Simulation summary

* CuAu2 (I4/mmm, no. 139): MACE-MPA-0 (machine-learned potential) formation energy from the elements -0.04 eV atom⁻¹
* Pd2Ag6Ru (Immm, no. 71): TM (remark: doubtful: it includes the strain energy of another functional's geometry) formation energy from the elements 0.19 eV atom⁻¹
* Pt2Th (I4/mmm, no. 139): PET-OMat-S (machine-learned potential) formation energy from the elements -1.24 eV atom⁻¹
* HfPbO3 (R-3c, no. 167): HSE formation energy from the elements -2.66 eV atom⁻¹